DFT results

compound  space group  case  method  remark  result
ligand exchange between IrH(CO)₄ and SiH₃N(CH₃)₂ to give Ir(N(CH₃)₂)(CO)₄ and SiH₄ in the gas phase  -  -  ωB97X-D3(BJ)  -  internuclear separation of the reacting Ir–H bond in the first reactant 1.62 Å; MBO of the reacting Ir–H bond in reactant 1 0.76; Hirshfeld atomic charge on iridium in reactant 1 -0.02 e; length of the reacting Si–N bond in the second reactant 1.72 Å; BO_Mayer(Si–N) of the reacting bond in reactant 2 1.11; charge on the silicon centre in the second reactant by Hirshfeld partitioning 0.34 e
Al  Fm-3m  randomly distributed Sb_Al substitutional defects, 2.9 per 100 lattice sites  GGA-PBEsol  -  root-mean-square displacement of atoms from their ideal lattice positions 0.08 Å; max. principal strain vs. ideal crystal of equal volume, any cell, ±2 % points 0.4 %
amorphous SiO₂ surface bearing 4.1 OH per square nanometer  -  etch step (*O)3SiF + HF(g) + MeOH(g) → (*O)2SiF2 + *OH + CH3OH(g) (HF breaking the Si-O back bond, with MeOH as the proton's relay), at the Si that starts bonded to F at 1.58, O at 1.60, O at 1.61 and O at 1.63 Å, whose 1.63 Å bond breaks, 1.45 nm² cell  RPBE//r2SCAN+rVV10  not checked against measurements; one patch of a glass that a learned potential made; one site of one small amorphous model; the reference surface relaxed to a lower form; the surface is metastable, as it has a lower form  energy of co-adsorption of both molecules prior to reaction (exothermic negative) -0.39 eV; overall reaction energy (isolated reactants to isolated products) -1.24 eV; adsorbed product complex energy with respect to the isolated reactants -1.43 eV; E_des of the gaseous product 0.19 eV
clean (10-10) surface of wurtzite ZnO  -  C atom (in C2H6Ga; bonded to 3 H and Ga; one of 2 alike) of the adsorbed product of the step GaMe3 → GaMe2* + Me*, coverage 0.75 per nm²  HSE06 ΔSCF on r2SCAN+rVV10 geometries  not checked against measurements; the product may have lower forms  C 1s XPS chemical shift vs. gas-phase Ga(CH3)3 (C bonded to 3 H and Ga) -0.67 eV
indium gallium zinc oxide (InGaZnO₄)  P2/m  antisite gallium on the zinc sublattice neighboring an indium vacancy, with its cations ordered, on the In site with 6 O neighbours at a mean 2.19 Å, net spin 1 μB at charge +1 and 2 μB at charge 0, in a metastable form at charge +1  HISS  may be a broken-symmetry spin state; one charge is never the lowest (negative U); the same atoms are lower as another defect; the carrier's state changes on the way, so the curve is extrapolated; from an extrapolated curve; such barriers missed their lab check, and real ones can be far lower  classical thermal barrier for electron capture from the 1D configuration-coordinate model, starting charge state +1 0.32 eV
SiHCl₂CH₃ + Al(CH₃)₃ → SiCl₂(CH₃)₂ + AlH(CH₃)₂ ligand-exchange transition state in the gas phase  -  singlet path  ωB97X-D3(BJ)  -  forming Al–H bond length 1.68 Å; Mayer bond order of the incipient Al···H bond 0.41
amorphous In-Zn-O with In:Zn = 1:1  -  In atom (bonded to 5 O at 2.06 to 2.24 Å), defect-free, quenched sample 7  HSE06 on r2SCAN geometries  such values missed their lab check, which had only other elements; a learned potential made the glass  ¹¹⁵In NMR quadrupolar coupling parameter C_Q 247 MHz
bare α-Al2O3(0001)  -  surface Al atom (bonded to 3 O, and to F of the adsorbate; 0.2 Å above the adsorbate-free surface's top heavy atom) beside intact adsorbed CH2F2, coverage 0.73 per nm²  r2SCAN+rVV10  -  length of the shortest aluminum–oxygen bond 1.70 Å; largest bond length d(Al–O) 1.71 Å; Al(surface)-F(adsorbate) bond distance 1.91 Å
baddeleyite-type HfO₂  -  silicon substitutional on hafnium neighboring a silicon substitutional on hafnium, charge -2, atom: O with 1 Si at 1.66 Å and 2 Hf at 2.30 to 2.39 Å, 1.7 Å from the defect  r²SCAN  -  net Bader charge on O in the ground state -1.51 e; O Bader charge variation ΔQ with respect to the perfect lattice -0.16 e
adsorbate-free Ti (0001) facet  -  Si atom (in SiH3; bonded to 3 H, and to 3 Ti of the surface) of the adsorbed product of the step SiH4 → SiH3* + H*, coverage 0.84 per nm²  r2SCAN+rVV10  the product may have lower forms  length of the shortest silicon–hydrogen bond 1.49 Å; largest bond length d(Si–H) 1.61 Å; shortest Si–Ti bond length to the surface 2.54 Å; largest Si(adsorbate)–Ti(surface) bond distance 2.60 Å; height along the surface normal, measured from the adsorbate-free slab's topmost heavy atom 2.0 Å
individual Al atom on an uncovered MgO(100) substrate  -  -  GGA-PBEsol  the same calculation in r2SCAN+rVV10 missed its lab check on barriers  ΔE_hop, easy direction 0.374 eV
zinc-blende GaAs  F-43m  tellurium substitutional on arsenic neighboring a gallium vacancy, net spin 1 μB at charge -1 and 0 μB at charge -2  HSE  such values missed their lab check  ħΩ (charge -1, -1/-2 configuration coordinate) 11 meV; Franck–Condon energy EFC in final charge state -2, from the ground-state geometry of initial charge state -1 0.25 eV; dimensionless Huang–Rhys coupling constant S for the defect relaxing in charge state -2 from its charge -1 geometry 18; ħΩ (charge -2, -1/-2 configuration coordinate) 14 meV; emission linewidth at 0 K for electron capture by the -1 charge state 0.16 eV